low quartz (SiO2) by Tersoff (force field) → relative energy E_rel (reference: P6222 structure) -14.15 meV per atom